Computed values

crystal; symmetry; theory; remark; result
Cu3AsSe2S2; #5; r2SCAN with spin–orbit coupling; The undoped crystal's own electrons and holes change the coefficient by 10 μV/K or more up to 10²¹ per cm³ at 300 K, up to 10²¹ at 600 K and up to 10²¹ at 900 K, and the second set's often at heavier doping and lower temperature too. Those values hang on the overlap, and on giving electrons and holes the same relaxation time. r2SCAN can close a real gap. HSE06 gives these bands a gap of 0.21 eV; "undoped carriers of each sign (300 K) 3e+20 per cm³; undoped carriers of each sign (600 K) 3.8e+20 per cm³; undoped carriers of each sign (900 K) 5.2e+20 per cm³"
HgCd2O3; #166; r2SCAN with spin–orbit coupling; The undoped crystal's own electrons and holes change the coefficient by 10 μV/K or more up to 10¹⁹ per cm³ at 600 K and up to 10²⁰ at 900 K, and the second set's often at heavier doping and lower temperature too. Those values, of which some even have their sign reversed, hang on the gap, and on giving electrons and holes the same relaxation time. r2SCAN usually makes a gap too narrow. HSE06 gives these bands a gap of 1.35 eV; "undoped carriers of each sign (300 K) 3.8e+15 per cm³; undoped carriers of each sign (600 K) 9.5e+17 per cm³; undoped carriers of each sign (900 K) 7.4e+18 per cm³"
Ir2Se3; R-3c; r2SCAN with spin–orbit coupling; The undoped crystal's own electrons and holes change the coefficient by 10 μV/K or more up to 10¹⁸ per cm³ at 600 K and up to 10¹⁹ at 900 K, and the second set's often at heavier doping and lower temperature too. Those values hang on the gap, and on giving electrons and holes the same relaxation time. r2SCAN usually makes a gap too narrow. HSE06 gives these bands a gap of 1.07 eV; "undoped carriers of each sign (300 K) 8e+14 per cm³; undoped carriers of each sign (600 K) 6.4e+17 per cm³; undoped carriers of each sign (900 K) 9.7e+18 per cm³"
α-Bi; -; r2SCAN with spin–orbit coupling; The undoped crystal's own electrons and holes change the coefficient by 10 μV/K or more up to 10¹⁹ per cm³ at 300 K, up to 10²⁰ at 600 K and up to 10²⁰ at 900 K, and the second set's often at heavier doping and lower temperature too. Those values, of which some even have their sign reversed, hang on the overlap, and on giving electrons and holes the same relaxation time. r2SCAN can close a real gap. HSE06 gives these bands no gap; "undoped carriers of each sign (300 K) 5.5e+18 per cm³; undoped carriers of each sign (600 K) 2.2e+19 per cm³; undoped carriers of each sign (900 K) 6e+19 per cm³"
Zr2Pt2AlSb; #122; HSE06 with spin–orbit coupling; -; undoped carriers of each sign (900 K) 8.2e+16 per cm³
Bi2MgS4; #12; r2SCAN with spin–orbit coupling; -; undoped carriers of each sign (900 K) 3.8e+16 per cm³
Sr3CrN3; #176; r2SCAN with spin–orbit coupling; The undoped crystal's own electrons and holes change the coefficient by 10 μV/K or more up to 10²⁰ per cm³ at 300 K, up to 10²¹ at 600 K and up to 10²¹ at 900 K, and the second set's often at heavier doping and lower temperature too. Those values, of which some even have their sign reversed, hang on the overlap, and on giving electrons and holes the same relaxation time. r2SCAN can close a real gap. HSE06 gives these bands no gap; "undoped carriers of each sign (300 K) 2.3e+20 per cm³; undoped carriers of each sign (600 K) 3.1e+20 per cm³; undoped carriers of each sign (900 K) 4.1e+20 per cm³"
CuAl3P2Se2; #115; r2SCAN with spin–orbit coupling; The undoped crystal's own electrons and holes change the coefficient by 10 μV/K or more up to 10¹⁸ per cm³ at 900 K, and the second set's often at heavier doping and lower temperature too. Those values hang on the gap, and on giving electrons and holes the same relaxation time. r2SCAN usually makes a gap too narrow. HSE06 gives these bands a gap of 1.87 eV; "undoped carriers of each sign (600 K) 1.9e+15 per cm³; undoped carriers of each sign (900 K) 1.7e+17 per cm³"
monoclinic As2Te3; -; r2SCAN with spin–orbit coupling; The undoped crystal's own electrons and holes change the coefficient by 10 μV/K or more up to 10¹⁹ per cm³ at 600 K and up to 10²⁰ at 900 K, and the second set's often at heavier doping and lower temperature too. Those values, of which some even have their sign reversed, hang on the gap, and on giving electrons and holes the same relaxation time. r2SCAN usually makes a gap too narrow. HSE06 gives these bands a gap of 0.58 eV; "undoped carriers of each sign (300 K) 3.5e+15 per cm³; undoped carriers of each sign (600 K) 9.5e+17 per cm³; undoped carriers of each sign (900 K) 9.6e+18 per cm³"
Mg3HgTe4; P-43m; HSE06 with spin–orbit coupling; -; undoped carriers of each sign (900 K) 9.1e+14 per cm³
CrN2; P-6m2; r2SCAN with spin–orbit coupling; The undoped crystal's own electrons and holes change the coefficient by 10 μV/K or more up to 10¹⁸ per cm³ at 600 K and up to 10¹⁹ at 900 K, and the second set's often at heavier doping and lower temperature too. Those values hang on the gap, and on giving electrons and holes the same relaxation time. r2SCAN usually makes a gap too narrow. HSE06 gives these bands a gap of 0.47 eV; "undoped carriers of each sign (300 K) 7.4e+14 per cm³; undoped carriers of each sign (600 K) 5.2e+17 per cm³; undoped carriers of each sign (900 K) 7e+18 per cm³"
hexagonal antiperovskite Ba3BiN; -; HSE06 with spin–orbit coupling; -; "undoped carriers of each sign (600 K) 1.8e+15 per cm³; undoped carriers of each sign (900 K) 1.1e+17 per cm³"
ZnPt3O6; #65; HSE06 with spin–orbit coupling; -; "undoped carriers of each sign (600 K) 5.2e+15 per cm³; undoped carriers of each sign (900 K) 4.1e+17 per cm³"
Cu2HgSnSe4; #31; r2SCAN with spin–orbit coupling; The undoped crystal's own electrons and holes change the coefficient by 10 μV/K or more up to 10¹⁹ per cm³ at 300 K, up to 10²⁰ at 600 K and up to 10²⁰ at 900 K, and the second set's often at heavier doping and lower temperature too. Those values, of which some even have their sign reversed, hang on the gap, and on giving electrons and holes the same relaxation time. r2SCAN can close a real gap; "undoped carriers of each sign (300 K) 3e+18 per cm³; undoped carriers of each sign (600 K) 1.1e+19 per cm³; undoped carriers of each sign (900 K) 2.5e+19 per cm³"
TbIr3B2; #191; DFT-HSE06; -; "undoped carriers of each sign (300 K) 2.1e+21 per cm³; undoped carriers of each sign (600 K) 2.1e+21 per cm³; undoped carriers of each sign (900 K) 2.2e+21 per cm³"
orthorhombic BaSi2; -; r2SCAN with spin–orbit coupling; The undoped crystal's own electrons and holes change the coefficient by 10 μV/K or more up to 10¹⁸ per cm³ at 900 K, and the second set's often at heavier doping and lower temperature too. Those values hang on the gap, and on giving electrons and holes the same relaxation time. r2SCAN usually makes a gap too narrow. HSE06 gives these bands a gap of 1.28 eV; "undoped carriers of each sign (600 K) 6.3e+15 per cm³; undoped carriers of each sign (900 K) 4.5e+17 per cm³"
LuBiO4; #14; r2SCAN with spin–orbit coupling; "The undoped crystal's own electrons and holes change the coefficient by 10 μV/K or more up to 10¹⁹ per cm³ at 900 K, and the second set's often at heavier doping and lower temperature too. Those values, of which some even have their sign reversed, hang on the gap, and on giving electrons and holes the same relaxation time. r2SCAN usually makes a gap too narrow. HSE06 gives these bands a gap of 2.15 eV; The holes are so heavy that they may hop rather than move in bands, which the calculation assumes"; undoped carriers of each sign (900 K) 2.5e+17 per cm³
Ba2In2O5; #123; HSE06 with spin–orbit coupling; -; undoped carriers of each sign (900 K) 7.1e+15 per cm³
pyrite-type ZnSe2; -; r2SCAN with spin–orbit coupling; The undoped crystal's own electrons and holes change the coefficient by 10 μV/K or more up to 10¹⁸ per cm³ at 900 K, and the second set's often at heavier doping and lower temperature too. Those values hang on the gap, and on giving electrons and holes the same relaxation time. r2SCAN usually makes a gap too narrow. HSE06 gives these bands a gap of 1.64 eV; "undoped carriers of each sign (600 K) 3e+15 per cm³; undoped carriers of each sign (900 K) 2.3e+17 per cm³"
ZrRh3B; #221; r2SCAN with spin–orbit coupling; The undoped crystal's own electrons and holes change the coefficient by 10 μV/K or more up to 10²⁰ per cm³ at 300 K, up to 10²⁰ at 600 K and up to 10²¹ at 900 K, and the second set's often at heavier doping and lower temperature too. Those values, of which some even have their sign reversed, hang on the overlap, and on giving electrons and holes the same relaxation time. r2SCAN can close a real gap. HSE06 gives these bands no gap; "undoped carriers of each sign (300 K) 8.3e+19 per cm³; undoped carriers of each sign (600 K) 1e+20 per cm³; undoped carriers of each sign (900 K) 1.5e+20 per cm³"
CdSnGeAsP; P1; HSE06 with spin–orbit coupling; -; "undoped carriers of each sign (300 K) 3.3e+18 per cm³; undoped carriers of each sign (600 K) 1.5e+19 per cm³; undoped carriers of each sign (900 K) 3.5e+19 per cm³"
DyCuGe; #186; r2SCAN with spin–orbit coupling; The undoped crystal's own electrons and holes change the coefficient by 10 μV/K or more up to 10²¹ per cm³ at 300 K, up to 10²¹ at 600 K and up to 10²¹ at 900 K, and the second set's often at heavier doping and lower temperature too. Those values, of which some even have their sign reversed, hang on the overlap, and on giving electrons and holes the same relaxation time. r2SCAN can close a real gap. In the DFT code and without spin-orbit coupling, HSE06 gives these bands no gap; "undoped carriers of each sign (300 K) 5.8e+20 per cm³; undoped carriers of each sign (600 K) 6.4e+20 per cm³; undoped carriers of each sign (900 K) 7.3e+20 per cm³"
Cu2HgSnTe2S2; #5; HSE06 with spin–orbit coupling; -; "undoped carriers of each sign (300 K) 1.6e+14 per cm³; undoped carriers of each sign (600 K) 7.9e+16 per cm³; undoped carriers of each sign (900 K) 9.8e+17 per cm³"
MoZn7; #225; HSE06 with spin–orbit coupling; -; "undoped carriers of each sign (300 K) 3.9e+21 per cm³; undoped carriers of each sign (600 K) 3.9e+21 per cm³; undoped carriers of each sign (900 K) 3.9e+21 per cm³"
sulphotsumoite (Bi3Te2S); -; HSE06 with spin–orbit coupling; -; "undoped carriers of each sign (300 K) 2e+19 per cm³; undoped carriers of each sign (600 K) 8e+19 per cm³; undoped carriers of each sign (900 K) 1.5e+20 per cm³"
Sr2TaO3N; #63; r2SCAN with spin–orbit coupling; -; undoped carriers of each sign (900 K) 2.1e+16 per cm³
Cd2GeSiAs4; #82; r2SCAN with spin–orbit coupling; The undoped crystal's own electrons and holes change the coefficient by 10 μV/K or more up to 10¹⁸ per cm³ at 900 K, and the second set's often at heavier doping and lower temperature too. Those values hang on the gap, and on giving electrons and holes the same relaxation time. r2SCAN usually makes a gap too narrow. HSE06 gives these bands a gap of 1.01 eV; "undoped carriers of each sign (600 K) 1.3e+16 per cm³; undoped carriers of each sign (900 K) 2.5e+17 per cm³"
AlSe; #194; r2SCAN with spin–orbit coupling; -; undoped carriers of each sign (900 K) 1.8e+16 per cm³
In2TeSe2; #109; r2SCAN with spin–orbit coupling; -; undoped carriers of each sign (900 K) 1.5e+15 per cm³
ReGaSi; P4/nmm; r2SCAN with spin–orbit coupling; The undoped crystal's own electrons and holes change the coefficient by 10 μV/K or more up to 10¹⁸ per cm³ at 300 K, up to 10¹⁹ at 600 K and up to 10²⁰ at 900 K, and the second set's often at heavier doping and lower temperature too. Those values hang on the gap, and on giving electrons and holes the same relaxation time. HSE06 gives these bands a gap of 0.63 eV; "undoped carriers of each sign (300 K) 1.2e+17 per cm³; undoped carriers of each sign (600 K) 5.4e+18 per cm³; undoped carriers of each sign (900 K) 2.5e+19 per cm³"
PdAs2; #205; HSE06 with spin–orbit coupling; -; "undoped carriers of each sign (300 K) 2.5e+20 per cm³; undoped carriers of each sign (600 K) 3.1e+20 per cm³; undoped carriers of each sign (900 K) 4.1e+20 per cm³"
TeSe5; C2; r2SCAN with spin–orbit coupling; The undoped crystal's own electrons and holes change the coefficient by 10 μV/K or more up to 10¹⁸ per cm³ at 900 K, and the second set's often at heavier doping and lower temperature too. Those values hang on the gap, and on giving electrons and holes the same relaxation time. r2SCAN usually makes a gap too narrow. HSE06 gives these bands a gap of 1.28 eV; "undoped carriers of each sign (600 K) 1.4e+16 per cm³; undoped carriers of each sign (900 K) 5.3e+17 per cm³"